Calculated properties

orthorhombic Cu2ZnTiS4 (Pmn2_1, no. 31) | PBEsol | strong-absorption edge at α = 10 × 10⁴ cm⁻¹: 1.454 eV | R(589 nm): 37.93 % | refractive index at 589 nm: 3.457 | extinction coefficient k at 589 nm: 1.553 | refractive index at 193 nm: 1.907 | extinction coefficient k at 193 nm: 1.302
monoclinic CuGaBr4 (C2, no. 5) | r²SCAN | strong-absorption edge at α = 10 × 10⁴ cm⁻¹: 2.724 eV | R(589 nm): 13.88 % | refractive index at 589 nm: 2.188 | extinction coefficient k at 589 nm: 0.013 | refractive index at 193 nm: 2.094 | extinction coefficient k at 193 nm: 0.338
trigonal Cs2RbNa15As6 (P31m, no. 157) | r²SCAN | strong-absorption edge at α = 10 × 10⁴ cm⁻¹: 1.734 eV | R(589 nm): 30.47 % | refractive index at 589 nm: 3.040 | extinction coefficient k at 589 nm: 1.080 | refractive index at 193 nm: 0.819 | extinction coefficient k at 193 nm: 1.315
monoclinic Al2TaNbO8 (P2, no. 3) | r²SCAN | strong-absorption edge at α = 10 × 10⁴ cm⁻¹: 4.246 eV | R(589 nm): 14.68 % | refractive index at 589 nm: 2.242 | extinction coefficient k at 589 nm: 0.000 | refractive index at 193 nm: 1.938 | extinction coefficient k at 193 nm: 1.223
triclinic Zn4As5P3 (P1, no. 1) | B1WC | strong-absorption edge at α = 10 × 10⁴ cm⁻¹: 2.640 eV | R(589 nm): 30.16 % | refractive index at 589 nm: 3.437 | extinction coefficient k at 589 nm: 0.000 | refractive index at 193 nm: 2.248 | extinction coefficient k at 193 nm: 2.674
hexagonal Ca9TeSe2C9 (P-62m, no. 189) | HSE06 | strong-absorption edge at α = 10 × 10⁴ cm⁻¹: 2.792 eV | R(589 nm): 19.54 % | refractive index at 589 nm: 2.584 | extinction coefficient k at 589 nm: 0.000 | refractive index at 193 nm: 2.350 | extinction coefficient k at 193 nm: 1.264
CaAl2O4 (P21/m) | mBJ | strong-absorption edge at α = 10 × 10⁴ cm⁻¹: 7.881 eV | R(589 nm): 6.119 % | refractive index at 589 nm: 1.657 | extinction coefficient k at 589 nm: 0.000 | refractive index at 193 nm: 1.847 | extinction coefficient k at 193 nm: 0.000; vs experimental value: CaAl2O4 (P21/c): refractive index = 1.643 (at 589 nm, single value)
tetragonal Cs2CdTiO4 (I-4, no. 82) | r2SCAN50+SOC | strong-absorption edge at α = 10 × 10⁴ cm⁻¹: 8.549 eV | R(589 nm): 6.292 % | refractive index at 589 nm: 1.670 | extinction coefficient k at 589 nm: 0.000 | refractive index at 193 nm: 1.839 | extinction coefficient k at 193 nm: 0.000
cubic B4AsP3 (P-43m, no. 215) | PBEsol | strong-absorption edge at α = 10 × 10⁴ cm⁻¹: 3.421 eV | R(589 nm): 29.30 % | refractive index at 589 nm: 3.360 | extinction coefficient k at 589 nm: 0.023 | refractive index at 193 nm: 2.458 | extinction coefficient k at 193 nm: 3.832
Al6As5N (P31m) | PBE0 | strong-absorption edge at α = 10 × 10⁴ cm⁻¹: 3.998 eV | R(589 nm): 23.60 % | refractive index at 589 nm: 2.890 | extinction coefficient k at 589 nm: 0.000 | refractive index at 193 nm: 2.479 | extinction coefficient k at 193 nm: 2.909
tetragonal Sn (P4_32_12, no. 96) | BEEF-vdW | strong-absorption edge at α = 10 × 10⁴ cm⁻¹: 0.716 eV | R(589 nm): 65.85 % | refractive index at 589 nm: 3.972 | extinction coefficient k at 589 nm: 4.670 | refractive index at 193 nm: 0.512 | extinction coefficient k at 193 nm: 2.033; vs experimental value: Sn (I41/amd): refractive index = 1.5 (at 589.3 nm)
Lu4Te3O4 (C2/m) | B1WC (remark: doubtful: the k-mesh, or the interpolation on it, may be too coarse) | strong-absorption edge at α = 10 × 10⁴ cm⁻¹: 1.384 eV | R(589 nm): 39.96 % | refractive index at 589 nm: 1.288 | extinction coefficient k at 589 nm: 1.829
triclinic In4Hf2SnO12 (P1, no. 1) | PBEsol | strong-absorption edge at α = 10 × 10⁴ cm⁻¹: 3.631 eV | R(589 nm): 16.19 % | refractive index at 589 nm: 2.346 | extinction coefficient k at 589 nm: 0.003 | refractive index at 193 nm: 2.300 | extinction coefficient k at 193 nm: 0.967
orthorhombic Sc2SiGeO7 (Imma, no. 74) | OFR2 | strong-absorption edge at α = 10 × 10⁴ cm⁻¹: 4.735 eV | R(589 nm): 14.05 % | refractive index at 589 nm: 2.199 | extinction coefficient k at 589 nm: 0.000 | refractive index at 193 nm: 2.409 | extinction coefficient k at 193 nm: 1.123
monoclinic CdAl4AsP3S (Pm, no. 6) | HSE06 | strong-absorption edge at α = 10 × 10⁴ cm⁻¹: 3.909 eV | R(589 nm): 22.49 % | refractive index at 589 nm: 2.804 | extinction coefficient k at 589 nm: 0.000 | refractive index at 193 nm: 2.152 | extinction coefficient k at 193 nm: 2.725
rhombohedral Li3VS3Se (R3m, no. 160) | HSE06 | strong-absorption edge at α = 10 × 10⁴ cm⁻¹: 3.229 eV | R(589 nm): 13.75 % | refractive index at 589 nm: 2.179 | extinction coefficient k at 589 nm: 0.000 | refractive index at 193 nm: 1.767 | extinction coefficient k at 193 nm: 1.641
orthorhombic HgO | mBEEF | strong-absorption edge at α = 10 × 10⁴ cm⁻¹: 2.812 eV | R(589 nm): 21.37 % | refractive index at 589 nm: 2.696 | extinction coefficient k at 589 nm: 0.233 | refractive index at 193 nm: 1.817 | extinction coefficient k at 193 nm: 1.154; vs experimental value: refractive index = 2.5 (293 K)
O1-NiO2 | r2SCAN+rVV10 | strong-absorption edge at α = 10 × 10⁴ cm⁻¹: 1.702 eV | R(589 nm): 47.20 % | refractive index at 589 nm: 4.834 | extinction coefficient k at 589 nm: 1.608 | refractive index at 193 nm: 0.829 | extinction coefficient k at 193 nm: 1.542
orthorhombic ScVO4 (Cmcm, no. 63) | r2SCANh | strong-absorption edge at α = 10 × 10⁴ cm⁻¹: 4.936 eV | R(589 nm): 12.90 % | refractive index at 589 nm: 2.121 | extinction coefficient k at 589 nm: 0.000 | refractive index at 193 nm: 2.363 | extinction coefficient k at 193 nm: 0.975
trigonal BaAlSiH (P3m1, no. 156) | PBEsol | strong-absorption edge at α = 10 × 10⁴ cm⁻¹: 1.305 eV | R(589 nm): 50.06 % | refractive index at 589 nm: 4.703 | extinction coefficient k at 589 nm: 2.269 | refractive index at 193 nm: 1.106 | extinction coefficient k at 193 nm: 1.811
trigonal Al6AsN5 (P31m, no. 157) | PBE0 | strong-absorption edge at α = 10 × 10⁴ cm⁻¹: 5.663 eV | R(589 nm): 14.53 % | refractive index at 589 nm: 2.232 | extinction coefficient k at 589 nm: 0.000 | refractive index at 193 nm: 2.983 | extinction coefficient k at 193 nm: 1.138
Cs3TlK4S4 (Pm) | PBEsol | strong-absorption edge at α = 10 × 10⁴ cm⁻¹: 2.528 eV | R(589 nm): 19.87 % | refractive index at 589 nm: 2.608 | extinction coefficient k at 589 nm: 0.004 | refractive index at 193 nm: 1.398 | extinction coefficient k at 193 nm: 1.004
CsKS (Pnma) | MN12-SX | strong-absorption edge at α = 10 × 10⁴ cm⁻¹: 3.741 eV | R(589 nm): 11.98 % | refractive index at 589 nm: 2.059 | extinction coefficient k at 589 nm: 0.000 | refractive index at 193 nm: 1.447 | extinction coefficient k at 193 nm: 1.062
monoclinic BaSrSn3O8 (Cm, no. 8) | HSE06 | strong-absorption edge at α = 10 × 10⁴ cm⁻¹: 5.279 eV | R(589 nm): 8.635 % | refractive index at 589 nm: 1.832 | extinction coefficient k at 589 nm: 0.000 | refractive index at 193 nm: 2.073 | extinction coefficient k at 193 nm: 0.332
triclinic Zn4AsP7 (P1, no. 1) | HSE06 | strong-absorption edge at α = 10 × 10⁴ cm⁻¹: 2.921 eV | R(589 nm): 28.16 % | refractive index at 589 nm: 3.262 | extinction coefficient k at 589 nm: 0.000 | refractive index at 193 nm: 2.395 | extinction coefficient k at 193 nm: 2.711
ScGa3N4 (P-43m) | PBEsol | strong-absorption edge at α = 10 × 10⁴ cm⁻¹: 3.479 eV | R(589 nm): 21.74 % | refractive index at 589 nm: 2.747 | extinction coefficient k at 589 nm: 0.000 | refractive index at 193 nm: 2.198 | extinction coefficient k at 193 nm: 2.213
rhombohedral Sr2BiNbO6 (R3, no. 146), point defect V_O[0] (4-fold site), 30 atoms per supercell | PBEsol | strong-absorption edge at α = 10 × 10⁴ cm⁻¹: 3.056 eV | R(589 nm): 18.84 % | refractive index at 589 nm: 2.464 | extinction coefficient k at 589 nm: 0.380 | refractive index at 193 nm: 1.856 | extinction coefficient k at 193 nm: 1.343
monoclinic Zn4SSe3 (Cm, no. 8) | GW (G0W0 from PBE) | strong-absorption edge at α = 10 × 10⁴ cm⁻¹: 3.826 eV | R(589 nm): 20.31 % | refractive index at 589 nm: 2.641 | extinction coefficient k at 589 nm: 0.000 | refractive index at 193 nm: 3.625 | extinction coefficient k at 193 nm: 1.754
monoclinic Bi3SbSeTe5 (Pm, no. 6) | rev-vdW-DF2 | strong-absorption edge at α = 10 × 10⁴ cm⁻¹: 0.965 eV | R(589 nm): 73.75 % | refractive index at 589 nm: 4.527 | extinction coefficient k at 589 nm: 6.200 | refractive index at 193 nm: 1.689 | extinction coefficient k at 193 nm: 1.198
monoclinic SrPbTi6O14 (Pm, no. 6) | HSE06 | strong-absorption edge at α = 10 × 10⁴ cm⁻¹: 4.458 eV | R(589 nm): 15.82 % | refractive index at 589 nm: 2.321 | extinction coefficient k at 589 nm: 0.000 | refractive index at 193 nm: 2.073 | extinction coefficient k at 193 nm: 1.354
MgSnGeO3 (Cm) | r²SCAN | strong-absorption edge at α = 10 × 10⁴ cm⁻¹: 2.736 eV | R(589 nm): 18.35 % | refractive index at 589 nm: 2.499 | extinction coefficient k at 589 nm: 0.000 | refractive index at 193 nm: 1.695 | extinction coefficient k at 193 nm: 1.078
monoclinic Al2Ga2TeSeS2 (Cm, no. 8) | PBE0 | strong-absorption edge at α = 10 × 10⁴ cm⁻¹: 3.958 eV | R(589 nm): 19.53 % | refractive index at 589 nm: 2.583 | extinction coefficient k at 589 nm: 0.000 | refractive index at 193 nm: 2.986 | extinction coefficient k at 193 nm: 2.189